First-principles data

monoclinic W2SeSTe2 (Pm)
functional: LDA
remark: doubtful: it includes the strain energy of another functional's geometry
energy of mixing from WSTe and WSeTe in the R3m structure: -2.851 meV/atom